First-principles data

amorphous indium gallium oxide with an atomic In:Ga ratio of 1:1, O atom (bonded to 3 In and 1 Ga at 1.88 to 2.56 Å), defect-free, quenched sample 7
functional: HSE06 on r2SCAN geometries
remark: such values missed their lab check; a learned potential made the glass
¹⁷O quadrupolar coupling constant C_Q: 3.82 MHz

Sn atom dissolved interstitially in amorphous ZrO2, Fermi level at mid-gap
functional: PBEsol on r2SCAN geometries
remark: not checked against measurements; a learned potential made the glass
preferred charge state: 4 e

potassium tantalum oxide (space group Pm-3m, #221), cubic perovskite structure, in tension along [110], other stresses relaxed
functional: r2SCAN meta-GGA
remark: run without spin, though a magnetic state lies lower at the highest stress; past the first instability in r2SCAN
minimum eigenvalue of the acoustic tensor at 1% tensile strain: 105.6 GPa
minimum eigenvalue of the acoustic tensor at 2.5% tensile strain: 102.8 GPa
minimum eigenvalue of the acoustic tensor at 5% tensile strain: 98.0 GPa
minimum eigenvalue of the acoustic tensor at 7.5% tensile strain: 93.2 GPa
minimum eigenvalue of the acoustic tensor at 12.5% tensile strain: 83.2 GPa
minimum eigenvalue of the acoustic tensor at 20% tensile strain: 37.2 GPa

Pd2Al3 (space group P-3m1, #164), unsupported (0001) film with a thickness of 0.52 nm, made, 5 atomic layers, both faces Al-terminated and cut 1.02 Å above the next Pd layer, 300 K, current along [11-20]
functional: PBEsol on rescaled r2SCAN geometries
remark: not checked against measurements
conductance per unit width in the ballistic limit: 4.66 G₀/nm
ballistic conductance normalised to cross-sectional area: 0.701 ×10¹⁵ S/m²
ballistic G/A as a fraction of the bulk value: 1.26
σ/σ_bulk in the constant relaxation time approximation with τ = τ_bulk: 1.25